DFT results

Zr3RhNi2Ga3 (10-10) surface (P-62m), slab thickness = 6.0 Å / HSE / vacuum work function: 3.95 eV
HfZr2Ru3 (P-3m1), (10-10) surface, 3.9 Å film / WC / vacuum work function: 3.30 eV
Mg4Co (001) surface (C2/c), slab thickness = 7.8 Å / rMS-RPBEl (remark: doubtful) / vacuum work function: 3.34 eV
CoNiGe2 (010) surface (Pmn2_1), slab thickness = 10.6 Å / AM05 / vacuum work function: 4.44 eV
Sc5Co4Cu (P4/mmm), (110) surface, 8.7 Å film / HISS / vacuum work function: 3.48 eV
CaMgLa2 (110) surface (P4mm), slab thickness = 7.8 Å / GGA-PBEsol / vacuum work function: 2.96 eV
Ta5W6Mo (001) surface (Immm), slab thickness = 6.8 Å / HSEsol / vacuum work function: 4.99 eV
Ba6Pd2Zn, (11-20) film, about 8 Å thick (on the ordered crystal's own axes) / GGA-PBEsol / vacuum work function: 2.25 eV
CoNiAs (110) surface (F-43m), slab thickness = 7.6 Å / GGA-PBEsol / vacuum work function: 4.78 eV
HfSbS4 (C2/m), two-dimensional crystal, 1 ML / HSE06+D3(BJ) (remark: doubtful) / vacuum work function: 5.93 eV
Zr3Rh2AuAl3 (P-62m), (10-10) surface, 12.5 Å film / r²SCAN / vacuum work function: 3.91 eV
Ir3Pt (110) surface (P4/mmm), slab thickness = 9.6 Å / LDA / vacuum work function: 5.91 eV